Computed values

## CoAg [R-3m], (11-20)-oriented surface, slab thickness = 5.4 Å
PBE results
E_surf: 1.12 J/m²

## Al2SiO5 [Cmcm], (001) surface, 4.5 Å film
PBE results
E_vac − E_VBM: 5.14 eV

## MoSeTe [P-3m1], ultrathin sheet, number of layers: 2
LDA results
calculated E_gap: 1.02 eV

## orthorhombic dicalcium stannide, (001)-oriented surface, slab thickness = 9.6 Å
PBE+D3(BJ) results
work function Φ: 3.09 eV

## ordered NbS1.5Te0.5 [Pmn21]
PBE+D3(BJ) results
N(E) within ~0.4 eV of E_F: 0.660 states/eV per atom

## Ag2CuSn [P21/m]
PBE results
remark: doubtful: it includes the strain energy of another functional's geometry
formation energy from the elements: 0.05 eV per atom

## HfZrW4 [F-43m], neutral Zr-on-Hf antisite, 24-atom cell
optB88-vdW results
N(E) within ~0.4 eV of E_F: 0.502 states/eV per atom

## MnZn2Te3 [Cm], Cl_Te (next to 2 Mn and 2 Zn), 1 out of 18
r²SCAN results
remark: doubtful
net spin magnetization integrated over the cell: 0.057 Bohr magnetons
largest atomic spin magnetic moment: 4.304 Bohr magnetons

## SnGeSb2Te5 [Cm]
r²SCAN results
a-axis length: 13.66 Å
cell parameter along the b axis: 6.170 Å
c-axis lattice parameter: 9.687 Å

## Al4As2PSb [Pm]
PBE results
bulk modulus B_0: 64 GPa

## Ba3LaAs2 [Immm], (100) surface, 4.7 Å film
PBEsol results
N(E) within ~0.2 eV of E_F: 1.538 states/eV per atom

## LiNb2O5 [Pmmn]
PBEsol results
N(E) within ~0.4 eV of E_F: 0.126 states/eV per atom

## ordered Si0.5Ge0.375Sn0.125 [Pm]
PBEsol results
volume: 22.7 Å³/atom

## MgCdSn2O6 [R3]
WC results
m_e*: 0.22 m₀

## gallium monophosphide (GaP), (110)-oriented surface, slab thickness = 7.7 Å
revPBE results
electron affinity: 3.94 eV
lab value: electron affinity = 3.45 eV (single crystal, (110) face, cleaved surface, approximate preliminary value, photoemission)

## WSTe [P-6m2], V_W^0 (next to 6 S), cell size N_atoms = 36
r²SCAN results
remark: doubtful: the moment doesn't fit the electron count, so bands are partly filled on this k-mesh
net spin magnetization integrated over the cell: 0.527 Bohr magnetons
largest atomic spin magnetic moment: 0.131 Bohr magnetons

## MgZn3S3Se [Cm], (010)-oriented surface, slab thickness = 5.8 Å
PBE+D3 results
E_vac − E_VBM: 6.14 eV

## SnGeTeSe, ultrathin sheet
r²SCAN results
remark: doubtful: it includes the strain energy of another functional's geometry
alloy formation energy referenced to the corresponding SnGeSe2 and SnGeTe2 sheets: 10.56 meV/atom

## TaSiC2 [P3m1], N substituting for C (next to 4 Ta), 1 in 16
PBEsol results
a-axis length: 3.200 Å
c-axis lattice parameter: 10.90 Å
mean dopant-site bond length (CN = 4): 2.018 Å
volume change per atom: -0.661 %

## GeSb2SeTe3, Pb_Sb (site 2 of 2) in a sheet, in-plane biaxial strain ε = +1%, substitution fraction 1/8
PBEsol results
a-axis length: 4.167 Å
height difference Δz between the highest and lowest atoms: 10.80 Å
mean dopant-site bond length (CN = 6): 3.137 Å
ΔA_atom/A_atom: 0.000 %

## Hf2CN [P4/mmm]
WC results
volume: 11.9 Å³/atom

## NaMg4LaBi4 [P2/m]
PET-MAD-S 1.6 (machine-learned potential) results
bulk modulus B_0: 35 GPa

## B4 magnesium selenide
PET-MAD-S 1.6 (machine-learned potential) results
formation energy from the elements: -1.48 eV per atom
lab value: MgSe (phase not stated): formation enthalpy = -65.2 kcal/mol (298 K)

## NbBiCl [P3m1]
rev-vdW-DF2 results
formation energy from the elements: -0.51 eV per atom